ordered Zn$_{0.2}$Cd$_{0.8}$Se (space group R3m) by r2SCAN+D4 → energy of formation -0.75 eV per atom
InAl$_6$Sb$_3$As$_4$ (space group C2/m) by r²SCAN → energy of formation -0.12 eV per atom